First-principles data

r2SCAN+rVV10 predicts that the band of the O-H stretch of OH bonded to Si (one mode per cell) at the reacting site before the step O-Ru(C5H5)(CO)2* + H2O → O-Ru(OH)(CO)2* + CpH (earlier: RuCpEt(CO)2 binds at O-H and loses Et as C2H6) on hydroxylated α-cristobalite SiO2(101) (single silanols, 4.9 OH/nm²) (cell covering 1.6 square nanometres) has a mean length of the bonds involved in the stretch of 0.963 Å and a longitudinal Cartesian force constant between the bonded atoms of 49.4 eV/Å².